Computed values

| Compound | Symmetry | Theory | Directionally averaged hole effective mass (harmonic mean) [m₀] | Arithmetic mean of the Voigt and Reuss shear moduli [GPa] | Hill-averaged Young's modulus [GPa] | Hill-averaged Poisson ratio | v<sub>L</sub> (polycrystal) [km/s] |
|---|---|---|---|---|---|---|---|
| Rb2SnZn2Te4 | C2/m | DFT (PBEsol) | 0.554 | 13.33 | 33.54 | 0.259 | 2.806 |